Simulation summary

According to r2SCAN, a mercury substitutional on boron in Mg3BN3 in P4/mmm (1/8 substitution) (remark: doubtful) has a ΔE_sub of 5.02 eV.

According to r2SCAN+rVV10, Mn substituting for Bi in MgBi2O6 in P42/mnm (1 in 8) has a ΔE_sub of -0.98 eV.

According to r2SCAN, Pt substituting for Hf in rock-salt HfC in Fm-3m (1 in 16) has a ΔE_sub of 5.22 eV.

At the LDA level, an antimony substitutional on selenium in CdZn5SeTe5 in P3m1 (1/4 substitution) (remark: doubtful: it includes the strain energy of another functional's geometry) shows a ΔE_sub of 2.01 eV.

At the r2SCAN level, Ga substituting for In (6-fold site) in In3S4 in I41/amd (1 in 12) shows a ΔE_sub of 0.25 eV.

According to PET-OMat-S (machine-learned potential), Te substituting for Sb (site 2 of 2) in Ga2Al2As3Sb in Cm (1 in 6) has a ΔE_sub of -0.16 eV.

According to HSE06, a phosphorus substitutional on tellurium (4-fold site) in Pt4AgTe8 in I-4m2 (1/16 substitution) (remark: doubtful: it includes the strain energy of another functional's geometry) has a ΔE_sub of 0.17 eV.

According to r2SCAN-L, a phosphorus substitutional on sulfur (site 4 of 6) in ScSb3S6 in P21/m (1/24 substitution) (remark: doubtful: it includes the strain energy of another functional's geometry) has a ΔE_sub of 2.07 eV.